{"compound": "TiN(111) fully covered by F atoms sitting where the next N layer would be", "system": "reaction F* + HfCp(NMe2)3 → NMe2* + Hf(C5H5)F(NMe2)2 (HfCp(NMe2)3 = (cyclopentadienyl)tris(dimethylamido)hafnium), 0.93 nm² periodic slab, gas held at 10 Pa", "method": "transition-state theory on r2SCAN+rVV10", "remark": "not checked against measurements", "Arrhenius desorption energy E_des of the gaseous product, T = 250 °C [eV]": 0.62, "log10 of the pre-exponential factor for product desorption in s⁻¹ at 250 °C": 18.5, "log10[k_des(product) (s⁻¹)] at 250 °C": 12.5}
{"compound": "clean C54-TiSi2(001)", "system": "reaction HfCl4 → HfCl3* + Cl* at a full inhibitor layer of pyridine (bound by pyridine → C5H4N* + H*; 3.8 per nm²), less one molecule per cell,, 1.57 nm² periodic slab, gas held at 10 Pa", "method": "transition-state theory on optB88-vdW//r2SCAN+rVV10", "remark": "not checked against measurements; a higher saddle may lie on the way; the product can fall back, so it assumes a further step that takes 1 s; the slab has a lower form; with estimated vibrations", "log10 of the net rate per site in s⁻¹ at 150 °C, ignoring competing reactions": -17.5, "log10 of the net rate per site in s⁻¹ at 250 °C, ignoring competing reactions": -14.2, "log10 of the net rate per site in s⁻¹ at 350 °C, ignoring competing reactions": -11.9}